compound  space group  case  method  remark  result
Al6N5As  R3  +1% (0001) biaxial strain, out-of-plane dimension fixed  DFT-HSE06  -  computed band gap 3.09 eV
intermetallic Zr2Pd2InBi  I-42d  -  mBEEF  -  average volume per atom 21.7 A^3/atom
C16H8Br2P2O2  P21/c  -  r2SCAN+D3(BJ)  doubtful: the cells may differ in a second way, such as a distortion that only some of them made, so their differences needn't come from the stated change; without LO-TO splitting  highest Γ-point phonon frequency 3535 cm^-1
ZrSnSe2S2  P-4  biaxial ε_∥ = +0.8%, (110) plane  DFT-PBEsol  -  computed direct gap E_g,dir 0.998 eV
La3GeN2  I4/mmm  -  RPA@r2SCAN  -  formation energy -0.94 eV atom⁻¹
Ba2HfFeO6  Fm-3m  -  DFT-PBEsol  -  bulk modulus B_0 180 GPa
intermetallic VAgCd2  P4/mmm  -  TM  -  average volume per atom 18.1 A^3/atom
Zr2FeIr  P4/mmm  spins parallel  SCAN+rVV10  doubtful  average volume per atom 16.9 A^3/atom
intermetallic Co5Ga6  Immm  uniaxially strained by -1% along [100]  DFT-r2SCAN  -  cell parameter a 3.975 Å; unit-cell parameter b 5.599 Å; cell length c 12.05 Å; crystallographic density D_x 8.828 g/cm^3; average distance from each atom to its closest neighbor 2.427 Å; minimum distance from Ga to its nearest neighbors 2.407 Å
HfV2C2 (hafnium vanadium carbide)  R-3m  uniaxially strained by +3% along [11-20]  DFT-r2SCAN  -  average volume per atom 11.8 A^3/atom
intermetallic Ta5In3  Cmmm  at the lattice parameters of Zr5In3  DFT-PBEsol  -  DOS near E_F (about ±0.2 eV) 0.790 states/eV per atom
Ga2Al4N3P3  P3m1  -  DFT-r2SCAN  -  cell parameter a 3.502 Å; cell length c 17.11 Å; crystallographic density D_x 3.494 g/cm^3; average distance from each atom to its closest neighbor 2.047 Å